Calculated properties

Task: estimate the DFT (r2SCAN) result for Cr3Si-type Mo₃Pt (at p = 5 GPa).
Answer: electronic density of states near the Fermi level (within about 0.2 eV) 0.997 states/eV per atom

Q: What does DFT-PBEsol give for BaCu2Ga (space group R-3m)?
A: The electronic density of states near the Fermi level (within about 0.2 eV) is 0.531 states/eV per atom and the mean Fermi velocity ⟨v_F⟩ is 5.529 10⁵ m/s.

Q: What does DFT (r2SCAN) give for B₂Cd₂Fe₃ (space group Cmmm) (in the Fe₃Al₂B₂ lattice)?
A: The electronic density of states near the Fermi level (within about 0.2 eV) is 0.362 states/eV per atom, the spin polarisation of the electronic states near the Fermi level is -33.54 % and the maximum local spin moment is 2.592 Bohr magnetons.

Task: estimate the vdW-DF2 result for CoMo₅Pd₃Pt (space group Pmm2).
Answer: electronic density of states near the Fermi level (within about 0.2 eV) 0.955 states/eV per atom, spin polarisation of the electronic states near the Fermi level 3.40 % and maximum local spin moment 0.644 Bohr magnetons

Task: estimate the SCAN result for RuSi₂ (space group P4/mmm).
Answer: electronic density of states near the Fermi level (within about 0.2 eV) 0.245 states/eV per atom and mean Fermi velocity ⟨v_F⟩ 4.342 10⁵ m/s

Task: estimate the SOGGA result for Zr4LiC2Bi (space group P-6m2).
Answer: electronic density of states near the Fermi level (within about 0.2 eV) 0.592 states/eV per atom

Q: What does DFT (r2SCAN) give for scandium antimonide (ScSb) (space group P6₃/mmc)?
A: The electronic density of states near the Fermi level (within about 0.2 eV) is 0.188 states/eV per atom, the mean Fermi velocity ⟨v_F⟩ is 4.938 10⁵ m/s, the modulus of rigidity (Hill average) is 43.23 GPa, the E_VRH is 107.6 GPa, the C11 is 108.4 GPa and the C12 is 44.32 GPa.

Task: estimate the DFT (r2SCAN) result for BaPb₂Zn (space group I4/mmm) (uniaxially strained by +0.5% along [110]).
Answer: electronic density of states near the Fermi level (within about 0.2 eV) 0.470 states/eV per atom, strain energy -0.113 meV atom⁻¹ and axial stress under uniaxial loading (tensile positive) 0.218 GPa

Q: What does r²SCAN-L give for ordered TaMo₀.₇₅W₀.₂₅ (space group P4/mmm)?
A: The electronic density of states near the Fermi level (within about 0.2 eV) is 0.727 states/eV per atom.

Task: estimate the DFT (r2SCAN) result for CrN₃NbTa (space group P3m1).
Answer: electronic density of states near the Fermi level (within about 0.2 eV) 0.373 states/eV per atom, spin polarisation of the electronic states near the Fermi level -12.73 % and maximum local spin moment 2.342 Bohr magnetons

Q: What does DFT (r2SCAN) give for C₄MoTa₃ (space group R3̄m)?
A: The electronic density of states near the Fermi level (within about 0.2 eV) is 0.353 states/eV per atom, the modulus of rigidity (Hill average) is 216.4 GPa, the E_VRH is 535.5 GPa, the C11 is 611.0 GPa, the C12 is 187.3 GPa and the C13 is 221.0 GPa.

Q: What does DFT (r2SCAN) give for GeMoSi₂Ti₄ (space group Imm2)?
A: The electronic density of states near the Fermi level (within about 0.2 eV) is 0.584 states/eV per atom.

Task: estimate the DFT (LDA) result for Ag₆BiIn₂Sb (space group P6̄m2).
Answer: electronic density of states near the Fermi level (within about 0.2 eV) 0.413 states/eV per atom

Q: What does DFT-PBEsol give for ordered W₀.₁₂₅Mo₀.₈₇₅ (space group Fm3̄m)?
A: The electronic density of states near the Fermi level (within about 0.2 eV) is 1.250 states/eV per atom.

Q: What does DFT (r2SCAN) give for AlF₆W (space group Fm3̄m)?
A: The electronic density of states near the Fermi level (within about 0.2 eV) is 1.808 states/eV per atom.

Q: What does optB88-vdW give for MoNbW₅ (space group Fmm2)?
A: The electronic density of states near the Fermi level (within about 0.2 eV) is 0.441 states/eV per atom.